Simulation summary

| formula | space group | system | experiment | theory | remark | result |
|---|---|---|---|---|---|---|
| LiThNS | No. 166 | - | - | PBEsol | - | formation energy -1.81 eV/atom |
| Sr₂Ca₂Cd₂P₂BiSb | No. 8 | in the Sr₂Ca₂Mg₂P₂BiSb lattice | - | PBEsol | without LO-TO splitting | highest phonon wavenumber at q = 0 (without LO–TO splitting) 255 cm⁻¹ |
| Ga2S3 | Imm2 | -0.5% biaxial strain in the (001) plane | - | r2SCAN | - | maximum distance from S to its first-shell neighbors 2.319 Å; out-of-plane strain ε⊥ for the (001) orientation 0.451 % |
| LuCo₂Ge₂ | No. 139 | [001] axis strained uniaxially by +1.5% | - | HISS | - | volume 14.9 Å³/atom |
| InSbSeTe₂ | No. 12 | - | - | rVV10 | - | lowest q = 0 optical phonon frequency ν_opt (minus sign if imaginary) 39.02 cm⁻¹ |
| CaTi₂Ga₄ | No. 139 | - | - | PBEsol | without LO-TO splitting | highest phonon wavenumber at q = 0 (without LO–TO splitting) 270 cm⁻¹ |
| fluorite-type BaF₂ | - | - | thermal conductivity = 12 W/(m K) | r2SCAN | - | directionally averaged lattice thermal conductivity κL at room temperature 8.163 W/m·K; average lattice thermal conductivity of the isotopically pure crystal at room temperature 8.186 W/m·K |
| LaBr₂Cl | No. 63 | - | - | r2SCAN | - | aggregate shear-wave velocity VS 1.440 km/s; θD from elastic constants 151.9 K |